RPBE + defect scattering theory gives a Ru_Co center in CoSi in P2₁3, No. 198 (remark: not checked against measurements; only the initial slope, as a whole at.% may add far less) a residual resistivity in the dilute limit of 361 μΩ cm per at.%. r2SCAN+rVV10//rev-vdW-DF2 predicts that the reaction SiN(C(CH3)(NCH(CH3)2))(CH(CH3)2)* → iPr-amd* + Si* on Si-terminated NiSi2(111) (iPr-amd: N,N'-diisopropylacetamidinate) (remark: not checked against measurements) has a reaction energy (each species adsorbed separately) of -0.17 eV. DD-r2SCAN predicts that a Ni_Ga center in β-Ga₂O₃ (Ga site in a shell of 6 O, mean radius 2.00 Å, charge states 0 and -1 with net moments of 1 μB and 2 μB respectively) (remark: the host also self-traps holes; such barriers missed their lab check, and real ones can be far lower) has a Marcus capture barrier (hole capture at charge -1) of 0.15 eV. HISS gives F occupying the oxygen site in a-InGaZnO₄ (site bonds in the undoped host: Ga–O 1.89 Å, Zn–O 2.02 Å, In–O 2.18 Å, E_F = E_VBM + E_g, atomic references ½F₂ and ½O₂) (remark: a learned potential made the glass; not checked against measurements; one site in one model) a formation energy (charge +1) of -0.64 eV and a formation energy (charge -1) of 1.38 eV. DD-r2SCAN gives an Agᵢ center in monoclinic HfO₂ (N↑ − N↓ equivalent to 0 μB at q = +3 and 1 μB at q = +2) a transition level above valence band (+3/+2) of 1.42 eV and a transition level below conduction band (+3/+2) of 5.16 eV. LAK predicts that interstitial O in a stack with an a-Ta₂O₅ dielectric, TiN(001) top and bottom electrodes and 5.2 extra O per nm² (at a depth of 2.3 Å into the electrode from interface 1, 8.6×10¹³ cm⁻²) (remark: one site in one model; the defect moves or rebonds away from this site; includes a wider rearrangement of the stack; not checked against measurements) has a formation energy at the electrode's Fermi level (against O2 molecules) of 0.35 eV. r2SCAN predicts that a Ga atom (neighbours O at 1.80, 1.81 and 1.87 Å; H at 1.65 Å; nearest metal Zn at 2.64 Å; 1.65 Å from the defect) at an O vacancy holding one H (charge +1; as H on metal; the missing O was bonded to 2 Ga and 2 Zn; nearest metals Ga at 1.9 Å, Zn at 2.1 Å, Zn at 2.5 Å, Ga at 3.0 Å and Zn at 3.1 Å) in amorphous In-Ga-Zn-O (In:Ga:Zn = 1:3:6) (remark: such values missed their lab check; a learned potential made the glass) has a quadrupole coupling C_Q of ⁷¹Ga of 15.3 MHz and a field-gradient asymmetry η of 0.43. r2SCAN molecular dynamics predicts that one impact of a neutral 25 eV Ar atom on Mo(110), with half a layer of O in threefold hollows (2×1) (incident along the normal, aimed at a point 0.1 Å from the highest Mo atom, on a line that passes 1.77 Å from O 1.1 Å above the top and 1.78 Å from O 1.1 Å above the top, slab at 0 K, depths below the host's highest atom, negative above it) (remark: one trajectory, not a mean) has a kinetic energy of the projectile (at 1.2 fs) of 25.03 eV, a kinetic energy of the projectile (at 7.1 fs) of 24.92 eV, a kinetic energy of the projectile (at 13 fs) of 24.29 eV, a kinetic energy of the projectile (at 19.1 fs) of 21.53 eV, a kinetic energy of the projectile (at 27.8 fs) of 5.10 eV and a kinetic energy of the projectile (at 29.3 fs) of 2.65 eV.